crystal; symmetry; case; functional; remark; result; experiment
Ti2MnZnO6; #155; -; r2SCAN+U; -; heat of formation -2.68 eV/atom; -
Zn2TeSe; P-4m2; -; r2SCAN+rVV10; -; cell volume per atom 25.2 Å³/atom; -
TaMg2ON2; #194; -; r²SCAN; -; heat of formation -1.85 eV/atom; -
Ga4Mn12Sr3NaK3As14Te2; #164; -; r²SCAN; -; "crystal density 4.52 g/cm^3; cohesive energy 3.35 eV/atom"; -
PdCoMn2; #225; -; r²SCAN; -; net magnetic moment μ 2.32 Bohr magnetons per atom; -
Ra2LaHg2Zn; P4/mmm; -; r²SCAN; -; heat of formation -0.37 eV/atom; -
Co2VTiSb2; #122; -; r²SCAN; -; cell volume per atom 16.6 Å³/atom; -
Ga8Cu2Sr; #139; (100) surface; r²SCAN; -; electron work function 4.13 eV; -
NbAlO3; #12; -; Boltzmann equation in r2SCAN; -; "relative coherence contribution to the lattice thermal conductivity at room temperature (BTE, r2SCAN) 0.49 %; ratio of largest to smallest principal lattice thermal conductivity at room temperature from the phonon Boltzmann equation at the r²SCAN level 2.61; lowest principal lattice thermal conductivity at room temperature from the phonon Boltzmann equation with r2SCAN force constants 26.07 W m⁻¹ K⁻¹; average frequency-normalised phonon linewidth at room temperature (Boltzmann transport, r2SCAN) 0.62 %; average lattice thermal conductivity at room temperature from the Boltzmann transport equation with r2SCAN 43.60 W m⁻¹ K⁻¹"; -
Tl2ZnHgLa2Ba2; #115; -; r²SCAN; -; net magnetic moment μ 0.00 Bohr magnetons per atom; -
Pd3NiLi8Si4; #215; spin-orbit: if heavy; r²SCAN; -; "ρph(300 K) along the best-conducting direction (r2SCAN, SOC-corrected where applicable) 12.70 μΩ cm; maximum-to-minimum directional resistivity ratio from r2SCAN with any spin-orbit coupling correction 1.00; phonon contribution to the resistivity at 77 K from Ziman's formula with the r2SCAN functional and any spin-orbit coupling (SOC) correction 1.65 μΩ cm; phonon-limited TCR at room temperature (r2SCAN, including any SOC correction) 0.389 % per K; electron Drude lifetime τD at room temperature from r2SCAN, with spin–orbit correction if any 10.1 fs; bare plasma frequency from the r2SCAN functional, after any correction for spin-orbit effects 6.18 eV"; -
Cr6HoGe4C; #166; -; r²SCAN; 4f moments left out; net magnetic moment μ 0.48 Bohr magnetons per atom; -
As2S3 (arsenic trisulfide); #144; -; r2SCAN+rVV10; -; "G 8 GPa; modulus of elasticity in tension 20 GPa"; "As2S3 (amorphous): shear modulus 6.1 GPa; As2S3 (amorphous, glass): Young's modulus 15.85 GPa"
Ti2LiTe4; #164; -; r2SCAN+rVV10; the magnetic order is undecided; "maximum on-site magnetic moment 0.54 μB; spontaneous magnetization 0.07 T; abs(P(EF)) 88 %; energy of the lowest non-ferromagnetic order relative to the ferromagnetic state 0.0 meV per magnetic atom"; -
Zr12O23; #1; -; r²SCAN; -; K0 155 GPa; -
Ni3DyCaP3O; #129; -; r²SCAN; -; cell volume per atom 14.4 Å³/atom; -
VO (vanadium monoxide); #57; temperature: 300, grain: 20; r²SCAN; -; "four-phonon (4ph) share of scattering among the phonons responsible for heat transport at room temperature from the Peierls–Boltzmann equation in r2SCAN 3.4 %; phonon mean free path at which the normalized cumulative κL reaches 0.5 (BTE with r2SCAN, T = 300 K) 90.9 nm"; -
D022-Ga3Ti; -; (112) surface; r²SCAN; -; surface energy σ 1.34 J/m²; -
CsTaO3; R-3; temperature: 300; HSE06; -; "lattice thermal conductivity along the most conductive direction at room temperature from the Boltzmann transport equation with HSE06 2.54 W m⁻¹ K⁻¹; directionally averaged lattice thermal conductivity κL of the isotopically pure crystal at room temperature from the HSE06 phonon BTE 1.90 W m⁻¹ K⁻¹; 4ph share of the total scattering rate of heat-carrying phonons at room temperature (HSE06 phonon BTE) 11.4 %; thermal-conductivity-weighted median phonon mean free path at room temperature from HSE06 BTE calculations 9.5 nm; 300 K lattice thermal conductivity (LTC) along a from the Peierls–Boltzmann equation using HSE06 2.54 W m⁻¹ K⁻¹; lattice thermal conductivity along the b axis at room temperature from the Boltzmann transport equation with HSE06 2.54 W m⁻¹ K⁻¹"; -
Li3Hf3Ta2Co5Ge5; R3m; -; HSE06; -; calculated band gap Eg 1.72 eV; -
Mg2YCa2ON3; #160; temperature: 300, grain: 20; Boltzmann equation in PET-MAD, on a structure that the potential relaxed and DFT didn't; -; "coherence fraction κC/κL at room temperature (MLIP, BTE) 6.02 %; fractional four-phonon scattering rate Γ4/Γ_tot of heat-carrying phonons at room temperature from the Boltzmann transport equation (BTE) using an ML interatomic potential 8.1 %; MLIP-BTE mean free path Λ50 at 50% thermal conductivity accumulation at room temperature 12.9 nm; κ_lat (a axis, 300 K, MLIP-BTE) 9.30 W m⁻¹ K⁻¹; bb component of the lattice thermal conductivity tensor at room temperature (BTE with MLIP force constants) 9.30 W m⁻¹ K⁻¹; c-axis lattice thermal conductivity at room temperature from the Boltzmann transport equation with a machine-learned potential 4.34 W m⁻¹ K⁻¹"; -
HfOSe; P213; -; r²SCAN; -; net magnetic moment μ 0.00 Bohr magnetons per atom; -
CdAuCs6; #38; -; r2SCAN, for the best-conducting or the mean polarisation; -; first plasmon energy Ep (best-conducting or mean polarisation) 3.96 eV; -
Hf4CN3; #166; -; PBEsol; -; K0 273 GPa; -